First-principles data

formula  symmetry  theory  DOS near E$_F$ (about ±0.4 eV) [states/eV per atom]
Pd3Sn4  P-1  DFT-PBEsol  0.386